At the PW91 level, Li2CuO2 (space group C2/c) shows a density of states within about 0.2 eV of the Fermi level of 0.583 states/eV per atom.

According to MACE-MPA-0 (machine-learned potential), NiPdPt2Si4 (space group Pm) (remark: without LO-TO splitting) has a highest zone-center phonon of 390 cm-1.

At the PBEsol level, Cu3TaTi2 (space group P3m1) shows a density of states within about 0.2 eV of the Fermi level of 1.002 states/eV per atom.

According to PET-OMat-S (machine-learned potential), AuI6InK2 (space group P4/mmm) (remark: without LO-TO splitting) has a highest zone-center phonon of 133 cm-1.